Calculated properties

1. Sc2Se2Te (space group Immm), (100) surface, 3.9 Å film: GGA-PBEsol surface energy 0.7 J m-2
2. Nb1 Ta10 (space group C2/m, monoclinic): HSE06 hybrid DFT (remark: doubtful: it includes the strain energy of another functional's geometry) ΔE<sub>f</sub> 0.0 eV/atom
3. O9 Sc1 Sr3 Ta2 (space group P-3m1, trigonal), Ba<sub>Sr</sub> center (site 2 of 2), site fraction 1/6: N12 density of states N(E) averaged over approximately E<sub>F</sub> ± 0.4 eV 0.194 states/eV per atom
4. ordered W<sub>0.75</sub>Mo<sub>0.25</sub>Se<sub>2</sub> (space group P-6m2, hexagonal), Sb<sub>Se</sub> center (site 4 of 4), site fraction 1/24: MACE-MPA-0+D3(BJ) (machine-learned potential) ΔE<sub>sub</sub> 1.7 eV
5. Ag1 Cu1 In1 Mg1 (110) (space group F-43m, cubic), 4.6 Å slab: TM (remark: doubtful) density of states N(E) averaged over approximately E<sub>F</sub> ± 0.2 eV 0.377 states/eV per atom
6. Al1 C1 Ta1 Ti1 (space group P-6m2, hexagonal), Ne<sub>i</sub><sup>×</sup> center, supercell of 32 atoms: r2SCAN meta-GGA density of states N(E) averaged over approximately E<sub>F</sub> ± 0.4 eV 0.307 states/eV per atom
7. Ba1 Zn2 (space group Imma, orthorhombic), Ca<sub>Ba</sub> center, site fraction 1/8: r2SCAN meta-GGA density of states N(E) averaged over approximately E<sub>F</sub> ± 0.4 eV 0.624 states/eV per atom
8. MgSi2O5 (space group Cmcm), (001) surface, 9.6 Å film: r2SCAN meta-GGA computed bandgap energy 4.1 eV